Simulation summary

## cubic AlNbO₄ [No. 216]
vdW-DF3-opt1 results
shear modulus (Hill average): 20.06 GPa
Young's modulus (Hill average): 56.26 GPa
elastic constant C11: 112.8 GPa
elastic constant C12: 87.38 GPa
elastic constant C44: 27.22 GPa

## rhombohedral Sc₄Ga₃N₇ [No. 166], same cell size and shape as Sc₄In₃N₇
DD-PBE0+SOC results
calculated band gap: 1.02 eV

## monoclinic Sr₂Ta₂O₇ [No. 12]
mTASK results
hole mass (harmonic mean over directions): 1.970 m_e

## BiSb3Te4I4 [P3m1]
r2SCAN+D3(BJ) results
hole mass (harmonic mean over directions): 0.750 m_e
highest zone-centre vibration of the computed cell: 175.2 cm⁻¹
energy of mixing from BiTeI and SbTeI in the P3m1 structure: -0.348 meV/atom